We ran r²SCAN on a Cr atom occupying an Al lattice site in α-aluminium oxide (charge -1, 4 unpaired electrons) and found that its d(Cr–O) to the closest O atom is 1.96 angstrom, its k_stretch(Cr–O) for the nearest O is 10.2 eV/Å², its d(Cr–O) for the 2nd–3rd nearest O atoms is 2.02 angstrom, its bond-stretching force constant between chromium and each of its 2nd to 3rd closest oxygen atoms is 6.9 eV/Å², its separation between chromium and its 4th closest neighboring oxygen atom is 2.06 angstrom and its Cr–O stretching force constant for the 4th nearest O atom is 4.6 eV/Å².